Simulation summary

- Nb$_{6}$CN$_{2}$, (10$\bar{1}$0) thin film, about 9 Å thick, orientation given in the ordered crystal's axes, with titanium in place of the outermost niobium: DFT (PBEsol) density of states within about 0.2 eV of the Fermi level 0.506 states/eV per atom
- La$_{3}$RhSe$_{2}$, (001) thin film, about 9 Å thick, orientation given in the ordered crystal's axes, with tellurium in place of the outermost selenium: DFT (PBEsol) density of states within about 0.2 eV of the Fermi level 0.974 states/eV per atom
- (11$\bar{2}$0) UAuSn surface (space group P6$_{3}$/mmc, #194), 10.0 Å thick film: DFT (PBEsol) density of states within about 0.2 eV of the Fermi level 1.449 states/eV per atom, spin polarisation near the Fermi level 56.80 %, largest spin moment on one atom 2.473 μB
- CaIrFeGe2 (space group I-4m2), (100) surface, 6.1 Å film: hybrid DFT (HSE06) density of states within about 0.2 eV of the Fermi level 0.231 states/eV per atom, spin polarisation near the Fermi level -2.74 %, largest spin moment on one atom 3.185 μB
- NiTi (space group P21/m), (001) surface, 9.3 Å film: DFT (PBEsol) density of states within about 0.2 eV of the Fermi level 0.800 states/eV per atom
- (110) TiNiAg surface (space group I4mm, #107), 13.4 Å thick film: DFT (PBEsol) density of states within about 0.2 eV of the Fermi level 0.607 states/eV per atom
- (110) TaAu$_{4}$ surface (space group I4/mmm, #139), 6.2 Å thick film: DFT (r2SCAN) density of states within about 0.2 eV of the Fermi level 0.471 states/eV per atom
- Ni5As (space group C2/m), (110) surface, 12.2 Å film: LDA (VWN) density of states within about 0.2 eV of the Fermi level 1.397 states/eV per atom
- PdAgZnIn (space group F$\bar{4}$3m, #216): hybrid DFT (HSE06) density of states within about 0.2 eV of the Fermi level 0.233 states/eV per atom, mean Fermi velocity 15.02 10⁵ m/s
- RuRh$_{4}$Pt$_{4}$, (100) thin film, about 8 Å thick, orientation given in the ordered crystal's axes, with nickel in place of the outermost platinum: HISS density of states within about 0.2 eV of the Fermi level 0.700 states/eV per atom
- YFe$_{4}$Ge$_{2}$, (100) thin film, t ≈ 7 Å, outermost Ge atoms replaced with Sn: hybrid DFT (HSE06) density of states within about 0.2 eV of the Fermi level 0.443 states/eV per atom, spin polarisation near the Fermi level -2.66 %, largest spin moment on one atom 3.018 μB
- Mg8Bi (space group I4/mmm), (001) surface, 8.9 Å film: MS-PBEl (remark: doubtful) density of states within about 0.2 eV of the Fermi level 0.524 states/eV per atom
- MgSc$_{2}$Br$_{6}$ (space group C2/m, #12), two-dimensional crystal, 3-layer-thick film: DFT (r2SCAN) density of states within about 0.2 eV of the Fermi level 0.642 states/eV per atom
- Au$_{2}$Bi$_{3}$ (space group P6$_{3}$/mmc, #194): DFT (r2SCAN) (remark: doubtful) density of states within about 0.2 eV of the Fermi level 0.447 states/eV per atom
- (110) TaRu$_{2}$Fe surface (space group Fm$\bar{3}$m, #225), 8.6 Å thick film: vdW-DF2 density of states within about 0.2 eV of the Fermi level 1.021 states/eV per atom, spin polarisation near the Fermi level -18.28 %, largest spin moment on one atom 3.016 μB
- Sc$_{3}$Ru$_{2}$Pt, (101) thin film, around 12 Å thick, {310} surface in the parent cubic setting, substitutional Fe on the outermost Ru sites: DFT (r2SCAN) density of states within about 0.2 eV of the Fermi level 0.576 states/eV per atom, spin polarisation near the Fermi level -24.58 %, largest spin moment on one atom 3.037 μB
- TiTa (space group P4/nmm), (100) surface, 14.7 Å film: hybrid DFT (HSE06) density of states within about 0.2 eV of the Fermi level 1.143 states/eV per atom
- hafnium disilicide (HfSi$_{2}$), (0001) thin film, t ≈ 11 Å, outermost Hf atoms replaced with V: DFT (PBEsol) density of states within about 0.2 eV of the Fermi level 0.632 states/eV per atom, spin polarisation near the Fermi level 7.58 %, largest spin moment on one atom 0.572 μB
- Ba$_{2}$LaO$_{3}$, (001) thin film, about 12 Å thick, orientation given in the ordered crystal's axes, with calcium in place of the outermost barium: BLYP density of states within about 0.2 eV of the Fermi level 0.377 states/eV per atom
- (110) Sr$_{2}$Rh surface (space group Fm$\bar{3}$m, #225), 10.2 Å thick film: HISS density of states within about 0.2 eV of the Fermi level 0.644 states/eV per atom
- (10$\bar{1}$1) RuRh$_{4}$ surface (space group R$\bar{3}$m, #166), 4.6 Å thick film: DFT (r2SCAN) density of states within about 0.2 eV of the Fermi level 1.766 states/eV per atom
- Sc$_{3}$BC$_{3}$, (110) thin film, around 12 Å in thickness, indices relative to the ordered structure's axes: HSEsol+SOC density of states within about 0.2 eV of the Fermi level 0.127 states/eV per atom
- (110) TaW$_{2}$Mo$_{8}$ surface (space group C2/m, #12), 8.3 Å thick film: EV93 density of states within about 0.2 eV of the Fermi level 0.904 states/eV per atom
- (110) HfTiAg$_{2}$ surface (space group P4mm, #99), 7.1 Å thick film: DFT (PBEsol) density of states within about 0.2 eV of the Fermi level 1.056 states/eV per atom